Computed values

## SnPt$_7$ [Fm$\bar{3}$m], Sn-site Sb (SbSn), 1 of 4 replaced
rev-vdW-DF2 results
density of states within about 0.4 eV of the Fermi level: 0.983 states/eV per atom

## Ti$_2$HfZr$_3$Ge$_2$P [Amm2]
PET-OMAD-S (machine-learned potential) results
volume: 17.7 Å³ per atom

## Zn$_2$ZrMg(110) surface [Fm$\bar{3}$m], 20.7-Å-thick slab
GGA-PBEsol results
density of states within about 0.2 eV of the Fermi level: 0.417 states/eV per atom

## Sn$_5$CdSe$_6$(010) surface [C2/m], 6.3-Å-thick slab
TM results
work function: 4.34 eV

## Zn$_2$Au$_5$ [C2/c]
GAM results
remark: doubtful: it includes the strain energy of another functional's geometry
energy of formation: -0.05 eV per atom

## GaCd$_2$CuTe$_4$ [I$\bar{4}$2m], Cd-site In (InCd), 1 of 8 replaced
GGA-PBEsol results
calculated gap between filled and empty levels: 0.000 eV

## ZnHgMg$_2$Se$_4$ [Cm]
HSE results
calculated band gap: 1.50 eV

## Pt$_3$SrSi$_2$(10$\bar{1}$0) surface [P6$_3$/mmc], 3.6-Å-thick slab
HSE results
work function: 4.18 eV

## Sc$_2$SrTe$_4$ [P2$_1$/m], Te-site Cl (ClTe) (next to 3 Sc), 1 of 16 replaced
GGA-PBEsol results
remark: doubtful
net spin moment of the cell: 0.089 μB
largest spin moment on one atom: 0.020 μB

## SnZr$_2$(100) surface [P4/nmm], 8.1-Å-thick slab
MACE-MPA-0 (machine-learned potential) results
surface energy: 1.42 J/m²

## TiAl3-type Pd3In [I4/mmm], Ti substituting for In, 1 in 8
rMS-RPBEl results
density of states within about 0.4 eV of the Fermi level: 0.567 states/eV per atom

## LaP$_2$ [Cc], La-site Ba (BaLa) (site 3 of 4), 1 of 8 replaced
r2SCAN+D4 results
calculated widest gap near the Fermi level: 0.729 eV
calculated gap between filled and empty levels: 0.000 eV

## Al$_3$Cu$_4$ [R$\bar{3}$]
PET-OMat-S (machine-learned potential) results
energy of formation: -0.20 eV per atom

## ZnC$_4$H$_2$O$_4$ [C2/c], C-site Si (SiC) (next to 1 H), 1 of 16 replaced
HSE results
calculated widest gap near the Fermi level: 3.155 eV
calculated gap between filled and empty levels: 3.155 eV

## BiTlNa$_2$I$_6$ [R3], neutral Na-site vacancy (VNa) (site 1 of 2), 30-atom cell, μ$_i$ = μ$_i$(pure element)
GGA-PBEsol results
defect formation energy: 3.14 eV

## Cs$_2$SiH$_6$ [P$\bar{3}$m1]
PBEsol+D3 results
calculated band gap: 1.99 eV

## VZr$_2$Hf$_2$N$_5$(100) surface [C2/m], 13.7-Å-thick slab
HISS results
work function: 4.21 eV

## Ga$_5$In$_3$Se$_8$ [P3m1], neutral Se-site vacancy (VSe) (site 8 of 8), 64-atom cell, μ$_i$ = μ$_i$(pure element)
MACE-MPA-0+D3(BJ) (machine-learned potential) results
defect formation energy: 1.97 eV

## Y$_2$CF$_2$ [P$\bar{3}$m1]
HSE results
volume: 14.7 Å³ per atom

## Ni6Au2Sn4BiSb [P1]
r2SCAN+rVV10 results
remark: doubtful: it includes the strain energy of another functional's geometry
energy of formation: -0.11 eV per atom

## Cr$_2$MnAg$_2$S$_6$(110) surface [C2/m], 10.1-Å-thick slab
HSE results
electron affinity: 4.79 eV

## ZnKP(11$\bar{2}$0) surface [P6$_3$/mmc], 4.0-Å-thick slab
r²SCAN results
surface energy: 0.53 J/m²

## Au$_5$Pd$_5$Sr$_2$ [Pmmm], Sr-site Na (NaSr) (next to 6 Au and 12 Pd), 1 of 4 replaced
HSE results
density of states within about 0.4 eV of the Fermi level: 0.291 states/eV per atom

## A15 Mo$_3$Si [Pm$\bar{3}$n], Mo-site Na (NaMo), 1 of 24 replaced
r²SCAN results
density of states within about 0.4 eV of the Fermi level: 0.471 states/eV per atom

## Sc5AsSe4 [Immm], neutral Sc vacancy (site 2 of 3), 30-atom cell
N12 results
density of states within about 0.4 eV of the Fermi level: 0.531 states/eV per atom

## Zr$_6$CN$_5$ [C2/m]
PET-OMAD-S (machine-learned potential) results
shear modulus (Hill average): 138.3 GPa
Young's modulus (Hill average): 346.7 GPa
Poisson's ratio (Hill average): 0.253

## AuPd$_{26}$Nb$_9$ [I4/mmm]
HSE results
density of states within about 0.4 eV of the Fermi level: 0.368 states/eV per atom

## perovskite-type CdGeO$_3$(100) surface, 10.6-Å-thick slab
r²SCAN results
electron affinity: 4.55 eV

## AlCuNi(010) surface [Cmcm], 17.6-Å-thick slab
HSEsol results
work function: 4.76 eV

## ZnCd$_2$BeS$_4$ [R3m]
GGA-PBEsol results
elastic constant C13: 49.37 GPa
elastic constant C33: 145.8 GPa
elastic constant C44: 20.41 GPa
Poisson's ratio (Hill average): 0.346
longitudinal speed of sound in a polycrystal: 4.843 km/s
transverse speed of sound in a polycrystal: 2.352 km/s

## Zr$_6$NO$_2$ [Pnnm], neutral native N interstitial (N$_{i}$), supercell of 36 atoms
r²SCAN results
largest shift of a host atom: 0.096 Å

## NiSrSi$_2$(11$\bar{2}$0) surface [R3m], 7.8-Å-thick slab
HSE results
remark: doubtful: it includes the strain energy of another functional's geometry
surface energy: 0.92 J/m²